DFT results

Hf-doped wurtzite GaN with Hf on 18.8% of cation sites and charge-compensating vacancies on 6.25% of cation sites, fully relaxed, single Ga$_{36}$Hf$_{9}$N$_{48}$ SQS / r²SCAN+rVV10 / effective number of nearest neighbors of Ga: 3.9 / mean bond length of gallium atoms: 1.948 Å / effective number of nearest neighbors of Hf: 4.0 / mean bond length of hafnium atoms: 2.050 Å / effective number of nearest neighbors of N: 3.7 / mean bond length of nitrogen atoms: 1.965 Å
bare In0.5Ga0.5As(110), recoil ejection of As from the surface, kick along the outward normal to the As atom, which has 2 As-In and 1 As-Ga bonds to the surface and is outermost, 1.46 nm² cell at 0 K / PBEsol on r²SCAN geometries (remark: not checked against measurements) / neutral As removal energy at frozen geometry: 5.47 eV